First-principles data

CdAlAsS (R3m); DFT (PBEsol); reciprocal of the direction-averaged inverse hole effective mass: 0.242 m_0; G_VRH: 27.97 GPa; Hill-averaged Young's modulus: 73.60 GPa; elastic tensor component C11: 108.6 GPa; elastic tensor component C12: 46.08 GPa